DFT results

Q: What does PBEsol ΔSCF on r²SCAN+rVV10 geometries give for a surface Mo atom (bonded to 10 Mo, and to O of the adsorbate; 0.1 Å above the adsorbate-free surface's top heavy atom; one of 2 alike) beside the adsorbed product of the step OMe* → H2C=O* + H* (earlier: OMe is adsorbed alone) on Mo(110) (clean surface) (surface coverage 0.89 nm⁻²) (remark: the product may have lower forms)?
A: The Mo 3d5/2 XPS peak position on a Fermi-referenced binding-energy scale calibrated with one measured line is 227.83 eV and the Mo 3d5/2 core-level shift with respect to the substrate line is -0.06 eV.

Q: What does RPBE at r²SCAN's lattice give for S on C's site next to vanadium (V, which isn't a vacancy) on Si's site in 4H-SiC (P63mc) (4H polytype, charge +2, Cs but nearly C3v symmetry)?
A: The average S–Si bond length over 3 bonds to the defect S is 2.194 Å.

Task: estimate the LAK on r²SCAN geometries result for an O atom (bonded to 1 In and 2 Ga; 3.85 Å from the defect) at interstitial H (charge +1; as a hydroxyl; nearest metals Ga at 2.2 Å, Ga at 2.5 Å, Ga at 2.7 Å, In at 2.8 Å and Ga at 3.3 Å) in a-InGaZnO (In:Ga:Zn = 2:2:1) (remark: such values missed their lab check; a learned potential made the glass).
Answer: ¹⁷O QCC (C_Q) 4.96 MHz

Q: What does r²SCAN with HSE06 band edges give for arsenic at an interstitial site (As_i) in rhombohedral YOF (#166) (remark: a lower state may be missing; such peaks were too low in GaN)?
A: The vertical emission energy for radiative hole capture by the -1 state is 2.23 eV.

Task: estimate the LAK on r²SCAN geometries result for a Ga atom (neighbours O at 1.80, 1.85 and 1.89 Å; nearest metal Ga at 2.59 Å; 1.95 Å from the defect) with the most spin in its sphere at an O vacancy holding one H (charge 0; as H on metal; the missing O was bonded to 3 Ga; nearest metals Ga at 1.9 Å, Ga at 1.9 Å, Ga at 2.0 Å, Ga at 3.6 Å and Zn at 3.7 Å) in amorphous gallium-zinc oxide (5:1 Ga:Zn) (remark: a learned potential made the glass; this form is never the stable one in HSE06).
Answer: atomic s spin population ρs in the PAW sphere 0.065 electrons, p-projected spin density integrated over the atomic PAW sphere 0.084 electrons and d-orbital spin population in the atom's PAW sphere 0.013 electrons

Q: What does PBEsol on HSE06 geometries give for C on N's site in wurtzite AlN (P63mc) (charge +1, spin 1, about C1 symmetry, nucleus: C with 4 Al at 1.97 to 2.15 Å, part of the defect and with the most spin)?
A: The carbon-13 contact hyperfine coupling is 23.3 MHz, the dipolar ¹³C hyperfine coupling constant T (A∥ = a_iso + 2T) is -24.4 MHz and the ∫(ρ↑ − ρ↓) dV over the atom's Voronoi cell is 1.065 electrons.

Task: estimate the r²SCAN + harmonic transition-state theory result for a regular Al-O bond near the interface of amorphous ZrO2 on amorphous Al2O3 (1.0 Å into the amorphous Al2O3 from interface 1, total charge 0, reaction: among the atoms of Al-O + HF, a step that breaks Zr-F, Zr-F, O-Al, O-H and Al-O and forms O-H, Al-F and Al-F) (remark: one path at one site in one model; a more direct path may be much lower; an end point may not be fully relaxed; only H's modes are counted, with one too many at the saddle; no tunnelling; not checked against measurements).
Answer: H/D KIE for the forward step at 125 °C 0.8, H/D KIE for the forward step at 400 °C 0.9, reverse H/D kinetic isotope effect at 125 °C 1.0 and reverse H/D kinetic isotope effect at 400 °C 1.0

Q: What does ωB97M-V//r²SCAN+rVV10 give for the reaction OH* + FC6H4NH2 → C6H5FN* + H2O on methyl-functionalized amorphous SiO2 (model of SiOCH) with 2.8 Si-CH3/nm² and 1.4 OH/nm² (surface cell area 1.45 nm²) (remark: not checked against measurements; one patch of a glass that a learned potential made; the slab may have a lower form)?
A: The reaction energy before product desorption, relative to the separated reactants is -0.30 eV, the overall reaction energy, separated reactants to separated products is 0.09 eV and the reaction energy for desorption of the gaseous product is 0.40 eV.

Task: estimate the HSE06-D3(BJ)//r²SCAN+rVV10 result for the ligand transfer F* + Hhfac → hfac* + HF, which hands hfac to a top Al atom (originally bonded to 2 O and 2 F) on fluorine-passivated α-Al2O3(0001) with 10.2 fluorine atoms per nm² (1.37 nm² supercell) (remark: not checked against measurements; the starting site has a lower form).
Answer: adsorption energy before reaction (negative if bound) -1.14 eV, overall reaction energy, separated reactants to separated products -0.63 eV, energy change from the separated reactants to the products as adsorbed, desorption not included -0.66 eV and desorption energy of the gaseous reaction product 0.04 eV

Task: estimate the ωB97M-V//ωB97X-D3(BJ) result for the gas-phase dissociation SnH2(PMe3)⁺ → SnH(PMe3)⁺ + H (remark: not checked against measurements).
Answer: energy of dissociation at 0 K 1.79 eV

Task: estimate the DFT-HSE06 result for fluorine incorporated on the oxygen sublattice (F_O) in m-ZrO2 (charge 0, spin 1/2, on the O site with 3 Zr at a mean 2.09 Å, about C1 symmetry, nucleus: Zr with 7 O at 2.06 to 2.29 Å, 5.73 Å from the atom with the most spin) (remark: hardly checked against measurements for such a metal; much of the isotropic part may be the PAW potential's error; the isotropic part is numerically unsure by about 3 MHz; the orbital term is left out, and may be large; the isotropic part lacks core polarization).
Answer: ⁹¹Zr principal hyperfine coupling constant of smallest magnitude -5.95 MHz, ⁹¹Zr principal hyperfine coupling constant of intermediate magnitude -7.05 MHz and A(⁹¹Zr) principal value (largest in magnitude) -7.46 MHz

Task: estimate the HISS result for F interstitial in amorphous Ga-Zn-O (Ga:Zn = 1:1) (site where it relaxes to a fluoride ion in charge state -1, F coordinated to two Zn atoms at 1.87 and 2.02 Å, EF at the CBM, relative to ½F2) (remark: a learned potential made the glass; not checked against measurements; one site in one model).
Answer: formation energy at charge -1 -4.78 eV